| Crystal | Symmetry | Method | Electron effective mass [m_e] |
|---|---|---|---|
| LiNH2SO3 | Pca21 | r²SCAN | 0.59 |